Computed values

BEEF-vdW predicts that a Pb dopant on a Sc site (PbSc) (site 1 of 2) in YSc4AlN6 in Pmmm (1/8 substitution) (remark: doubtful: it includes the strain energy of another functional's geometry) has a substitutional energy of 6.53 eV.
DFT (r2SCAN) predicts that a Tl dopant on a Ga site (TlGa) in Zr2Pt2GaBi in I-42d (1/4 substitution) has a substitutional energy of 1.01 eV.
LAK predicts that an Ir dopant on an In site (IrIn) in chalcopyrite AgInSe2 in I-42d (1/10 substitution) (remark: doubtful: it includes the strain energy of another functional's geometry) has a substitutional energy of 3.46 eV.
DFT (LDA) predicts that a Pb dopant on an In site (PbIn) (site 2 of 2) in In3BiTe4 in Pmmn (1/12 substitution) (remark: doubtful: it includes the strain energy of another functional's geometry) has a substitutional energy of -0.01 eV.
hybrid DFT (HSE06) predicts that a Sb dopant on a Te site (SbTe) in Y4GeBi2Te in P2/m (1/4 substitution) has a substitutional energy of 0.86 eV.
DFT (r2SCAN) gives Bi substituting for Ge in orthorhombic GeS in Pnma (1 in 16) (remark: doubtful: it includes the strain energy of another functional's geometry) a substitutional energy of 0.77 eV.
DFT (PBEsol) predicts that a Bi dopant on an Ag site (BiAg) in chalcopyrite AgAlS2 in I-42d (1/8 substitution) has a substitutional energy of 2.09 eV.
hybrid DFT (HSE06) gives Na substituting for Pb (next to 6 Te) in Pb5STe4 in C2/m (1 in 15) a substitutional energy of -0.21 eV.